DFT results

tetragonal ReNb8 (I4/mmm, tetragonal), at p = 12 GPa; GGA-PBEsol; mean density of states in a window of roughly ±0.2 eV centred on EF: 1.004 states/eV per atom
4H-SiC (P63mc); LDA; bulk modulus B: 227 GPa [lab value: bulk modulus 220 GPa (4H, 300 K)]